Computed values

Nb3Rh2Pt3 [Pmmm] by r²SCAN → Im ε_inter at ħω = 0.5 eV 53, Im ε_inter at ħω = 0.75 eV 45, Im ε_inter at ħω = 1 eV 42, Im ε_inter at ħω = 1.25 eV 44, Im ε_inter at ħω = 1.5 eV 49, Im ε_inter at ħω = 2 eV 40
Sc3Co7Ga2 [R-3m] by r²SCAN → orbital-resolved DOS at EF for Sc 3d (eV⁻¹ per Sc atom) 0.42, orbital-resolved DOS at EF for Co 3d (eV⁻¹ per Co atom) 0.85, orbital-resolved DOS at EF for Ga 4s (eV⁻¹ per Ga atom) 0.034, orbital-resolved DOS at EF for Ga 4p (eV⁻¹ per Ga atom) 0.20